First-principles data

Compound  System  Method  Remark  Log10 of the reaction probability per collision from the gas (300 °C, if the layer doesn't block it)
decomposition of CH3CH2I* to CH2CH2I* + H* over Ru(0001) in the presence of coadsorbed cyclopentadienyl (Cp) at 1.9 nm⁻²  cell cross-section 1.59 nm^2  harmonic transition-state theory on RPBE//rev-vdW-DF2  any barrier to entering the layer is left out; the saddle is mainly another motion than the bond's breaking; may be too fast, as any rise to the separated fragments isn't counted; a reactant or product has no intact minimum; further bonds break past the saddle  -4.0
N2H4* → NH2NH* + H* on EtCp-precovered Ir(111) (1.9 EtCp/nm²)  cell cross-section 1.61 nm^2  harmonic transition-state theory on rev-vdW-DF2  this method missed its lab check on clean surfaces' barriers; any barrier to entering the layer is left out  0.0
reaction MoCp(CO)2(NO)* → MoCp(CO)(NO)* + CO* on Mo(321) precovered with 10.8 NH per nm²  cell cross-section 1.67 nm^2  harmonic transition-state theory on r2SCAN+rVV10//rev-vdW-DF2  the same calculation in rev-vdW-DF2 missed its lab check on clean surfaces' barriers; the saddle has no imaginary mode on a rigid slab; an earlier saddle may be higher; may be too fast, as any rise to the separated fragments isn't counted  0.0